DFT results

According to r²SCAN, Oᵢ in ordered Ta₀.₄Nb₀.₆ [Fmmm] has an E_bind (single O interstitial) of 4.43 eV, an effective volume of one added oxygen atom of 7.3 Å^3 and a Δμ_tot of the cell upon incorporation of a single O atom of 0.00 μ_B.
At the r²SCAN level, Oᵢ in HfZr₄N [C2/c] shows an E_bind (single O interstitial) of 6.09 eV, an effective volume of one added oxygen atom of -0.2 Å^3 and a Δμ_tot of the cell upon incorporation of a single O atom of 0.00 μ_B.
According to r²SCAN, Oᵢ in Co₂MnSn [Fm-3m] (remark: with a doubt in its output) has an E_bind (single O interstitial) of 0.02 eV.
According to r²SCAN, Oᵢ in YTaPt₆ [P4/mmm] has an E_bind (single O interstitial) of -0.06 eV, an effective volume of one added oxygen atom of 13.4 Å^3 and a Δμ_tot of the cell upon incorporation of a single O atom of 0.00 μ_B.
According to r²SCAN, Oᵢ in Zr₃Zn₂O [P4₁32] has an E_bind (single O interstitial) of 3.63 eV, an effective volume of one added oxygen atom of 10.7 Å^3 and a Δμ_tot of the cell upon incorporation of a single O atom of -1.27 μ_B.
According to r²SCAN, Oᵢ in Fe₅SiB₂ [I4/mcm] has an E_bind (single O interstitial) of -0.28 eV, an effective volume of one added oxygen atom of 8.6 Å^3 and a Δμ_tot of the cell upon incorporation of a single O atom of 0.83 μ_B.
According to LDA, Oᵢ in D88 Zr₅Si₃ has an E_bind (single O interstitial) of 6.32 eV, an effective volume of one added oxygen atom of -4.0 Å^3 and a Δμ_tot of the cell upon incorporation of a single O atom of 0.00 μ_B.
According to r²SCAN, Oᵢ in θ-CuAl₂ has an E_bind (single O interstitial) of 3.99 eV, an effective volume of one added oxygen atom of 5.9 Å^3 and a Δμ_tot of the cell upon incorporation of a single O atom of 0.00 μ_B.
According to r²SCAN, interstitial O in ScNi4Ge2 [P42/mnm] has an E_bind (single O interstitial) of 1.94 eV, an effective volume of one added oxygen atom of 8.0 Å^3 and a Δμ_tot of the cell upon incorporation of a single O atom of 0.00 μ_B.
According to r²SCAN, Oᵢ in CaCu₄P₂ [P4₂/mnm] has an E_bind (single O interstitial) of 1.51 eV, an effective volume of one added oxygen atom of 11.5 Å^3 and a Δμ_tot of the cell upon incorporation of a single O atom of 0.00 μ_B.
At the r²SCAN level, Oᵢ in Mg₂Pt₆B [P4/mmm] (remark: with the framework broken) shows an E_bind (single O interstitial) of 1.12 eV.
According to r²SCAN, Oᵢ in La₂Ga₆Al [P-3m1] has an E_bind (single O interstitial) of 3.22 eV, an effective volume of one added oxygen atom of 8.0 Å^3 and a Δμ_tot of the cell upon incorporation of a single O atom of 0.00 μ_B.
According to r²SCAN, Oᵢ in Y₄C₇ [P2₁/c] has an E_bind (single O interstitial) of 2.92 eV, an effective volume of one added oxygen atom of 6.2 Å^3 and a Δμ_tot of the cell upon incorporation of a single O atom of 0.00 μ_B.
At the r²SCAN level, Oᵢ in Ni₃Cu [I4/mmm] shows an E_bind (single O interstitial) of -0.15 eV, an effective volume of one added oxygen atom of 10.5 Å^3 and a Δμ_tot of the cell upon incorporation of a single O atom of 0.71 μ_B.
At the r²SCAN level, Oᵢ in Pd₂Pt₈Zn [C2/m] shows an E_bind (single O interstitial) of -0.96 eV, an effective volume of one added oxygen atom of 11.7 Å^3 and a Δμ_tot of the cell upon incorporation of a single O atom of 0.00 μ_B.
According to r²SCAN, interstitial O in TiV2C2 [Immm] has an E_bind (single O interstitial) of 4.21 eV, an effective volume of one added oxygen atom of 0.4 Å^3 and a Δμ_tot of the cell upon incorporation of a single O atom of 0.00 μ_B.